DFT results

Within PBE, SnAuGd in P6_3mc is found to have an E_f of -0.83 eV/atom.
Within r2SCAN, Ga4CaN4 in R-3m is found to have a crystallographic density Dx of 5.56 g/cm³ and a cohesive energy of the solid of 4.28 eV/atom.
Within r2SCAN+U, BaCaVO4 in P4/nmm is found to have an E_f of -2.97 eV/atom.
Within HSE06, PdGeTeO6 in P312 is found to have a calculated direct band gap of 3.45 eV.
Co2CrMoB6 in Amm2 was studied in PBE, where its largest site-resolved magnetic moment equals 1.08 Bohr magnetons, its spontaneous magnetization equals 0.00 T, its Fermi-level spin polarization magnitude equals 0.0 % and its min(E_non-FM) − EFM equals -24 meV per magnetic atom.
Within PBE, Au3Y in Pm-3m is found to have a V/N of 20.7 Å^3/atom.
Within HSE06, AlSbO3 in R-3 is found to have a calculated direct band gap of 4.67 eV.
Within r2SCAN+U, Mn2RhGeO6 in R3 is found to have a magnetic moment per atom of 0.90 Bohr magnetons per atom.
Within HSE06 under pressure (with r2SCAN+rVV10's cells and pressures), AuRbSe in Cmcm is found to have a dE_g/d ln V of the lowest direct gap (HSE06) of -0.75 eV.
Within PBE, Y2O2Te (yttrium oxytelluride) in I4/mmm is found to have a magnetic moment per atom of 0.00 Bohr magnetons per atom.
Cs2PdSb2 in I4/m was studied in HSE06, where its calculated bandgap energy equals 1.06 eV.
Within r2SCAN+U, RuCo2Li3O6 in C2/m is found to have a crystallographic density Dx of 5.03 g/cm³ and an energy relative to the most stable decomposition products of 2 meV per atom.
RbLiO in P4/nmm was studied in r2SCAN, where its shear modulus G equals 18 GPa and its Young modulus equals 41 GPa.
Within r2SCAN, AuLaSi in Imma is found to have a V/N of 23.2 Å^3/atom.
Within HSE06, LiFeO2 (lithium iron dioxide) in P2_1 is found to have a bandgap calculated with the HSE06 hybrid functional of 4.51 eV.
In the lab, MnNiF6 (phase not stated) shows a saturation moment per atom of 0.569 μB (4.2 K). MnNiF6 in Fm-3m was studied in r2SCAN+U, where its magnetic moment per atom equals 0.62 Bohr magnetons per atom.
In experiments on MnBr2 (trigonal, P-3m1), the ordered moment is 5 μB (for Mn, 1.35 K). MnBr2 (manganous bromide) in P-1 was studied in r2SCAN+U+rVV10, where its largest site-resolved magnetic moment equals 4.55 Bohr magnetons, its spontaneous magnetization equals 0.49 T and its min(E_non-FM) − EFM equals -15 meV per magnetic atom.
Within r2SCAN+U, Co2Mn3F10 in C2/m is found to have a crystallographic density Dx of 4.21 g/cm³ and an energy relative to the most stable decomposition products of 11 meV per atom.
Within r2SCAN+rVV10, LiMnSb in P4/nmm is found to have a V/N of 20.6 Å^3/atom.
NiMg3O4 in P2/c was studied in r2SCAN+U, where its crystallographic density Dx equals 4.39 g/cm³ and its energy relative to the most stable decomposition products equals 8 meV per atom.
Within r2SCAN+rVV10, Na3TaS4 (sodium tetrathiotantalate) in P-43m is found to have a crystallographic density Dx of 1.96 g/cm³, an energy relative to the most stable decomposition products of 114 meV per atom and a cohesive energy of the solid of 4.23 eV/atom.
FeYSrO4 in Pmma was studied in r2SCAN+U, where its crystallographic density Dx equals 5.04 g/cm³ and its energy relative to the most stable decomposition products equals 81 meV per atom.
Sn2SeCl2 in P-3m1 was studied in r2SCAN+rVV10, where its magnetic moment per atom equals 0.00 Bohr magnetons per atom.
MnLiCs2H6 in P-3m1 was studied in r2SCAN, where its calculated bandgap energy equals 0.99 eV.